Simulation summary

[DFT-r2SCAN] Na4AgCl5 [R-3m]: computed smallest direct gap = 3.606 eV
[DFT-PBEsol] K2CeCuAgS4 [Cm, No. 8]: volume = 23 Å³ per atom
[DFT-HSE06] BaY3Ru (10-10) [P63/mmc, No. 194], d_slab = 13.4 Å: computed band gap = 0.0 eV
[DFT-r2SCAN] rock-salt HfC [Fm-3m, No. 225], Au(Hf), 1 out of 16: substitution energy = 7.4 eV
[DFT-PBEsol] Al6AsSb5 [C2, No. 5]: formation energy = -0.2 eV per atom
[PET-OMAD-S (machine-learned potential)] Pb4SnSe3TeS [Pm]: volume = 29 Å³ per atom
[SevenNet-0 (machine-learned potential)] Ti5Ni3 [P4/mmm, No. 123]: shear modulus (Hill average) = 27.64 GPa, Young's modulus (Hill average) = 77.99 GPa, elastic constant C11 = 176.1 GPa, elastic constant C12 = 133.6 GPa, elastic constant C13 = 132.1 GPa, elastic constant C33 = 165.9 GPa
[DFT-r2SCAN] WC-type TaN, As(N), 1 out of 18: lattice constant a = 2.971 Å, lattice constant c = 2.918 Å, mean distance from the doped site to its 6 nearest neighbours = 2.384 Å, change in volume per atom = 3.551 %
[HSE03] KCaAs (100) [P4/nmm, No. 129], d_slab = 10.1 Å: electron affinity = 2.1 eV
[DFT-HSE06] In5GaP2As4 [P3m1], neutral In vacancy (site 5 of 5), 48-atom cell, from the pure elements (remark: doubtful: it includes the strain energy of another functional's geometry): formation energy = 4.2 eV
[DFT (LDA)] KInGe2O6 (001) [C2/c, No. 15], d_slab = 10.9 Å: ionization energy = 6.2 eV
[DFT-PBEsol] Y2CuAl3 [Cm, No. 8]: formation energy = -0.5 eV per atom
[DFT-HSE06] GaBNP (11-20) [P3m1, No. 156], d_slab = 7.9 Å: computed band gap = 2.2 eV
[PBEsol+DMFT] Ti5Ru (10-10) [P63/mmc, No. 194], d_slab = 9.4 Å: largest lasting moment of a d shell in the paramagnet = 0.281 μB, largest instantaneous moment of a d shell = 1.696 μB, mass enhancement of the quasiparticles = 1.209
[r2SCAN+SOC] LaYBC2 (100) [I4mm, No. 107], d_slab = 5.6 Å (remark: doubtful: the cell's symmetry or starting geometry may have kept it from a lower structure): work function = 3.7 eV
[r2SCAN+rVV10+SOC] ZrNiCuAl [F-43m, No. 216], Pb(Al), 1 out of 8 (remark: doubtful): substitution energy = 1.3 eV
[DFT-PBEsol] NaPrS2 [Fddd, No. 70]: density = 4.052 g/cm³, mean distance to the nearest neighbour = 2.783 Å, mean distance from S to its 5 nearest neighbours = 2.807 Å
[DFT-r2SCAN] K2CuCoH6, (11-20) film, film thickness ~11 Å, plane indexed on the ordered lattice, Cl replacing the outermost H atoms: ionization energy = 5.4 eV
[r2SCAN+D3(BJ)] As2SSe2 [C2/m, No. 12]: lattice constant a = 13.73 Å, lattice constant b = 3.667 Å, lattice constant c = 9.454 Å
[DFT-r2SCAN] CsAgF3 [I4/mcm], O substituting for F (5-fold site), 16.7% O: mean distance from the doped site to its nearest neighbour = 1.995 Å, change in volume per atom = -0.282 %
[DFT-PBEsol] BaYZn2Ge2 [P63/mmc, No. 194], neutral V(Y), supercell of 36 atoms: density of states within about 0.4 eV of the Fermi level = 0.421 states/eV per atom
[HISS] Sc4As3Te [Cmmm, No. 65], Mo(Sc) (next to 5 As and 1 Te), 1 out of 16: density of states within about 0.4 eV of the Fermi level = 0.224 states/eV per atom
[EAM (force field)] Co3PdFe [Cmcm, No. 63]: volume = 12 Å³ per atom
[DFT-HSE06] IrB3 [P63/mmc], neutral B vacancy (6-fold site), 32-atom cell, Ir-rich (remark: doubtful: it includes the strain energy of another functional's geometry): formation energy = 0.5 eV
[HSE12s] Sc6IrAs2 (10-10) [P-62m, No. 189], d_slab = 19.0 Å: work function = 3.0 eV
[DFT-HSE06] BaGe3 [I4/mmm, No. 139], La(Ba) (12-fold site), 1 out of 8 (remark: doubtful: it includes the strain energy of another functional's geometry): substitution energy = -0.7 eV
[DFT-HSE06] CsCu4Se3 [P4/mmm, No. 123]: density of states within about 0.4 eV of the Fermi level = 0.338 states/eV per atom
[N12] Fe2Ni3Cu [P4/mmm, No. 123] (remark: doubtful: it includes the strain energy of another functional's geometry): formation energy = 0.0 eV per atom
[DFT-PBEsol] Ag3SbSe3Te [R3m, No. 160] (remark: doubtful: the gap is so narrow that the bands may be crossed or inverted): computed band gap = 0.1 eV
[DFT-HSE06] HgIn2PbCl4 (010) [C2/m, No. 12], d_slab = 10.8 Å: ionization energy = 5.5 eV
[DFT-PBEsol] CoNi2Zn [P4/mmm], (110) surface, 5.3 Å film: work function = 4.8 eV
[DFT-PBEsol] PtCu2Al [P4/mmm, No. 123], neutral Al(Pt), 32-atom supercell, referenced to the pure elements: formation energy = 1.4 eV